Compound	Space group	Case	Method	Remark	Result
N2H4 adsorbed on a Ru(0001) slab already carrying 3.1 Me-amd per nm²	-	1.59 nm² cell, Me-amd: N,N'-dimethylacetamidinate	rev-vdW-DF2	this method missed its lab check on clean surfaces; the clean surface's cell may differ in width	change in adsorption energy from the clean surface (positive if weaker) 1.05 eV
β-Ga2O3:Bi (C2/m) with [Bi] = 1.6×10²¹ cm⁻³ (4.17% of the Ga sites)	-	periodically repeated neutral dopants, site with 6 O neighbors and point symmetry m, r2SCAN lattice constants of the pristine host, no SOC	LAK on r2SCAN geometries	not checked against measurements	shift of the valence band edge on doping (aligned at the host's cores) -0.015 eV; spectral weight kept by the valence band edge 91 %; share of the valence band edge on Bi 0.3 %
In-Ga-Zn oxide (amorphous, 5:1:3 metal atomic ratio)	-	O atom (bonded to 3 In at 2.06 to 2.13 Å), quenched structure 6, no defects	LAK on r2SCAN geometries	such values missed their lab check; a learned potential made the glass	quadrupole coupling C_Q of ¹⁷O 4.56 MHz
rock-salt MgO	-	F atom occupying an O lattice site next to a Ti atom occupying a Mg lattice site (F_O–Ti_Mg), minimum-energy configuration at every charge state	HSE06	the supercell may bias an open shell's anisotropy; not checked against measurements	isotropic principal value of the elastic dipole (positive if it expands the crystal) (charge +1, Fermi level at the valence band top) 5.7 eV
diamond-cubic Ge	Fd-3m	substitutional P next to substitutional Sb (P_Ge–Sb_Ge), minimum-energy configuration at every charge state	HSE06	-	change in formation energy at a hydrostatic volume change of -1.5% (charge 0) 54 meV; change in formation energy at a hydrostatic volume change of +1.5% (charge 0) -55 meV; change in formation energy at -2% biaxial strain in the (001) plane in the most favourable orientation (charge 0) 72 meV; change in formation energy at +2% biaxial strain in the (001) plane in the most favourable orientation (charge 0) -115 meV; change in formation energy at -1% strain under uniaxial stress along [110] in the most favourable orientation (charge 0) -9 meV; change in formation energy at +1% strain under uniaxial stress along [110] in the most favourable orientation (charge 0) -56 meV
B-Nb2O5	C2/c	Re atom occupying a Nb lattice site (Re_Nb)	r2SCAN	this charge state isn't settled	Bader charge of the Re atom (defect charge +2) 3.14 e; Bader charge of the Re atom (defect charge +1) 2.92 e; Bader charge of the Re atom (defect charge 0) 2.70 e; Bader charge of the Re atom (defect charge -1) 2.47 e; Bader charge of the Re atom (defect charge -3) 2.16 e
O diffusion along the Σ5 (210)[001] symmetric tilt grain boundary in fcc Cu	-	-	RPBE	the same calculation in r2SCAN missed its lab check	energy of the substitutional O above the most stable state of O there 0.21 eV; energy of the interstitial O above the most stable state of O there 0.00 eV
C-type O3Y2	-	Ni atom occupying an Y lattice site (Ni_Y), charge -2, spin 1/2, on the Y site with 6 O at a mean 2.28 Å, about C1 symmetry, nucleus: Y with 6 O at 2.21 to 2.35 Å, 3.21 Å from the atom with the most spin	DD-PBE0 on HSE06 geometries	hardly checked against measurements for such a metal; the isotropic part lacks core polarization	isotropic ⁸⁹Y hyperfine coupling a 2.73 MHz; axial ⁸⁹Y hyperfine coupling b (A∥ = a + 2b) 0.34 MHz
OH⁻-mediated Si–O bond scission in the SiO2 model cluster Si(OSiH3)F2-OSiH3 in water	-	associative path, 1 extra explicit water, 1 M etchant	ωB97M-V/SMD//B3LYP-D4	this method missed its lab check; with so few waters the separated reactants lie too high, so the etchant seems too reactive	electronic energy of the reactant complex relative to the separated reactants -31.4 kJ/mol; electronic energy of the first transition state relative to the separated reactants (Si-O forms and H transfer) -31.8 kJ/mol; electronic energy of the intermediate relative to the separated reactants (adduct) -149.7 kJ/mol; electronic energy of the second transition state relative to the separated reactants (Si-O breaks and H transfer) -83.9 kJ/mol; electronic energy of the product complex relative to the separated reactants -144.8 kJ/mol
reaction Rh(cod)(Cp)* → Rh(cyclo[CCH2CH2CHCHCH2CH2CH])(Cp)* + H* on Rh(211) precovered with 7.9 NH per nm²	-	1.78 nm² cell, cod: 1,5-cyclooctadiene	r2SCAN+rVV10//rev-vdW-DF2	the same calculation in rev-vdW-DF2 missed its lab check on clean surfaces' barriers; the slab's lower magnetic state isn't used; it binds differently on the clean surface	energy of the transition state less that on the clean surface, both relative to the gas 3.46 eV
gas-phase dissociation As(NMe2)⁺ → As + NMe2⁺ (rearranged)	-	-	ωB97M-V//ωB97X-D3(BJ)	not checked against measurements	dissociation energy at 0 K 1.13 eV
α-cristobalite SiO2(101) with a single-silanol density of 4.9 nm⁻²	-	band of the Si-O stretch of OH bonded to Si (mixed with the bend of OH bonded to Si; motion of the slab's own bonds; 6 modes per cell) at the reacting site after the step Hf-O-H* + TiCl4 → Hf-O-TiCl3* + HCl (earlier: HfCl4 binds at O-H and loses Cl as HCl, then H2O replaces the grafted group's Cl with OH, releasing HCl (three times)), cell area 1.6 nm²	r2SCAN+rVV10	such values missed their lab check in r2SCAN+rVV10; the product may have lower forms	harmonic wavenumber of the band's lowest mode 917 cm-1; harmonic wavenumber of the band's highest mode 1005 cm-1; harmonic wavenumber (as seen by a field normal to the surface) 953 cm-1; harmonic wavenumber (as seen by a field parallel to the surface) 942 cm-1
4H-CSi	-	B atom occupying a C lattice site next to a Ga atom occupying a Si lattice site (B_C–Ga_Si), minimum-energy configuration at every charge state	r2SCAN	the pair may not be bound; not checked against measurements	transition level above valence band (-1/-2) 1.59 eV; pressure coefficient of the transition level's height above the valence band (-1/-2) 4 meV/GPa; pressure coefficient of the transition level's depth below the conduction band (-1/-2) -2 meV/GPa
cyclo[CH(SiCl3)CHCHCHCH](a) → Cp(a) + SiCl3(a) step on a Mo5Si3(110) slab with Si termination	-	-	harmonic transition-state theory on optB88-vdW//rev-vdW-DF2	the same calculation in rev-vdW-DF2 missed its lab check on barriers	log10 of the forward rate constant in s⁻¹ (200 °C) -5.4; log10 of the forward rate constant in s⁻¹ (300 °C) -2.0; log10 of the forward rate constant in s⁻¹ (400 °C) 0.4; log10 of the backward rate constant in s⁻¹ (300 °C, per site at unit coverages) -3.7; log10 of the reaction probability per collision from the gas (300 °C) -7.1
N-incorporated SiO2 on Si(001)	-	added P atom (bonded to 3 O at 1.63 to 1.64 Å; 5.9 Å into the amorphous SiO2 from the interface) at a Si dangling bond (backed by three O) with P in place of the Si (charge 0; 5.9 Å into the amorphous SiO2 from the interface) in a stack	HSE06	one small model of the interface	intrinsic-atomic-orbital (IAO) charge of P (ground state) 1.29 e
reaction H2* → 2 H* on Al-terminated Al3Ti(110) precovered with 11.4 Cl per nm²	-	surface cell area 1.4 nm²	RPBE//rev-vdW-DF2	the layer has a lower arrangement that the search missed; the barrier may be far too high, as the path may not begin at the reactant's lowest pose; the surface itself rearranges; may include a further rebuilding of the surface; a lower path may have been missed; DFT didn't follow the whole path	energy of the transition state relative to the gas-phase reactant 1.05 eV
amorphous ternary oxide containing indium and zinc in a mole ratio of 1 to 2	-	Zn atom (bonded to 4 O; 2.93 Å from the defect) at an O vacancy holding one H (charge +1; as H on metal; the missing O was bonded to 2 In and 2 Zn; nearest metals Zn at 2.0 Å, In at 2.1 Å, Zn at 2.1 Å, In at 2.5 Å and Zn at 2.9 Å)	HSE06 on r2SCAN geometries	such values missed their lab check; a learned potential made the glass	quadrupole coupling C_Q of ⁶⁷Zn 21.6 MHz
fluorine incorporated in place of oxygen in the amorphous Ga2O3 network	-	mean value over the sites	DD-PBE0	a learned potential made the glass; not checked against measurements; a lower hop is often missed; one hop doesn't show how mobile it is	lowest single-hop barrier (charge +1, F moves to another place) 1.41 eV
In-Ga-Zn oxide (amorphous, 2:1:2 metal atomic ratio)	-	O atom (bonded to 4 In; 3.75 Å from the defect) at an O vacancy (charge +2; the missing O was bonded to 1 In, 1 Ga and 1 Zn; nearest metals Zn at 2.7 Å, Zn at 2.7 Å, Ga at 2.8 Å, In at 3.1 Å and Ga at 3.6 Å)	LAK on r2SCAN geometries	such values missed their lab check; a learned potential made the glass; includes a lasting rearrangement of the glass	quadrupole coupling C_Q of ¹⁷O -3.18 MHz
extra O atom at an interstitial site near the amorphous Al2O3/amorphous InGaZnO4 interface	-	4.4 Å inside a-InGaZnO4 from interface 1, coordinated by 2 O (q = +2) or by 2 Ga and 1 Zn (q = -2), E_F = E_V of a-InGaZnO4, O2 molecule reference	HISS	one site in one model; the defect moves or rebonds away from this site; not checked against measurements	formation energy (charge 0) 0.56 eV
α-Al2O3	R-3c	Hf atom occupying an Al lattice site next to an Y atom occupying an Al lattice site (Hf_Al–Y_Al), minimum-energy configuration at every charge state	DD-r2SCAN	its two charges lie on unlike sites or axes; not checked against measurements	transition level above valence band (0/-1) 8.85 eV; pressure coefficient of the transition level's height above the valence band (0/-1) 21 meV/GPa; pressure coefficient of the transition level's depth below the conduction band (0/-1) 29 meV/GPa
an O vacancy with added N near the interface of amorphous HfO2 on amorphous InGa3Zn2O8	-	1.4 Å into the amorphous InGa3Zn2O8 from interface 1	HSE06	one site in one model; includes a wider rearrangement of the stack; a lower state of another sort isn't counted; a lower structure may be missing; the passivant doesn't stay bonded at the defect; its depth differs with its charge; not checked against measurements	passivation reaction energy (negative if exothermic) exchanging atoms with N2 molecules (Fermi level at mid-gap of amorphous InGa3Zn2O8) -0.79 eV; passivation reaction energy (negative if exothermic) from NH3, releasing 3/2 H2 (Fermi level at mid-gap of amorphous InGa3Zn2O8) 0.32 eV
NZr	Fm-3m	P interstitial (P_i), P on the N site with the host atom pushed off it, p(P2) = 1 bar, assuming no compound formation	RPBE on rescaled r2SCAN geometries	not checked against measurements	log10 of the solubility in P atoms per host atom (100 °C) -70.6; log10 of the solubility in P atoms per host atom (400 °C) -41.2; log10 of the solubility in P atoms per host atom (800 °C) -27.5
In-Ga-Zn oxide (amorphous, 10:1:1 metal atomic ratio)	-	In atom (bonded to 5 O; to 6 O without the defect; 1.91 Å from the defect) at an O vacancy with one H 3.1 Å away (charge -1; as H on metal; the missing O was bonded to 4 In; the metals nearest to the vacant site are In at 1.7 Å, In at 1.9 Å, In at 2.2 Å, In at 3.1 Å and In at 3.7 Å)	LAK on r2SCAN geometries	such values missed their lab check, which had only other elements; a learned potential made the glass; it may ionize in a larger cell; metals trap two of the electrons, and in HSE06 such forms are almost never as stable as charge +1	quadrupole coupling C_Q of ¹¹⁵In -239 MHz
O2Zr	P21/c	baddeleyite cell with a < b < c and β = 99°, tensile strain along [100] under uniaxial-stress conditions	r2SCAN	-	transverse strain (perpendicular to the load and to [010], at 1% tensile strain) -0.1 %; transverse strain (perpendicular to the load and to [010], at 2.5% tensile strain) -0.3 %; transverse strain (perpendicular to the load and to [010], at 5% tensile strain) -0.9 %; transverse strain (perpendicular to the load and to [010], at 7.5% tensile strain) -1.6 %; transverse strain (perpendicular to the load and to [010], at 8.8% tensile strain) -1.9 %; transverse strain (perpendicular to the load and to [010], at 10% tensile strain) -2.3 %
Ta–N bond breaking by acid (H3O⁺) hydrolysis at an oxidized tantalum nitride surface in water (cluster model: TaO(OH)2-NHTaO(OH)2)	-	3 additional explicit water molecules, 1 M etchant, hydrolysis	ωB97M-V/C-PCM//B3LYP-D4	this method missed its lab check; the metal has fewer neighbors than in many solids, so may react far more easily than its film; the metal may hold too few waters; ωB97M-V's barriers on metals are below measured ones; forms with a further bridge, which can be much lower, were left out	Gibbs energy barrier at 25 °C (largest rise from the reactants or any minimum reached first) 64.7 kJ/mol; log10 of the Eyring rate per bond in s⁻¹ (25 °C, 1 mol/L of etchant) 1.5
amorphous ternary oxide containing indium and gallium in a mole ratio of 1 to 5	-	O atom (bonded to 1 In and 2 Ga; to 3 Ga without the defect; 2.69 Å from the defect) at an O vacancy holding one H (charge -1; as H on metal; the missing O was bonded to 1 In and 2 Ga; nearest metals In at 1.9 Å, Ga at 2.0 Å, Ga at 2.8 Å, Ga at 3.5 Å and Ga at 3.6 Å)	r2SCAN	not checked against measurements; a learned potential made the glass; it may ionize in a larger cell; metals trap two of the electrons, and in HSE06 such forms are almost never as stable as charge +1; without the cell's charged background, about 0.2 eV higher per unit of positive charge; with the core hole its sign may differ	initial-state O 1s binding-energy shift (relative to its element's mean in the defect-free film) -0.38 eV; initial-state O 1s binding-energy shift (relative to the same atom without the defect) -0.78 eV
monoclinic HfO2	P21/c	Sr on Hf's site next to interstitial Li, net spin 1 μB at charge +2 and 0 μB at charge +1	DD-r2SCAN	the host itself traps this carrier about as well	transition level above valence band (+2/+1) 0.80 eV; transition level below conduction band (+2/+1) 5.78 eV
gaseous SeMe(OSiMe3)	-	name: methyl(trimethylsiloxo)selenium	B2GP-PLYP-D3(BJ)//ωB97X-D3(BJ)	not checked against measurements	vertical ionization energy 8.18 eV; adiabatic ionization energy 7.66 eV; adiabatic electron affinity 0.73 eV
B2Ta	P6/mmm	C interstitial (C_i), energetically preferred site, relative to C in diamond	r2SCAN+rVV10 on rescaled r2SCAN geometries	not checked against measurements; the real crystal is probably full of vacancies, unlike this ideal one	solution energy (without zero-point energy) 5.68 eV
melt-quenched amorphous InGaZnO4 (quench rate 3 K/ps)	-	In atom (bonded to 5 O at 2.10 to 2.20 Å), quenched structure 6, no defects	r2SCAN with semicore states	such values missed their lab check, which had only other elements; a learned potential made the glass	quadrupole coupling C_Q of ¹¹⁵In 192 MHz
H at an interstitial site in amorphous In-Ga-Sn oxide (In:Ga:Sn = 1:1:1 at. ratio)	-	mean value over the sites	HSE06 (relaxed in HSE06)	a learned potential made the glass; not checked against measurements	lowest single-hop barrier (charge +1, the proton moves to another O) 0.80 eV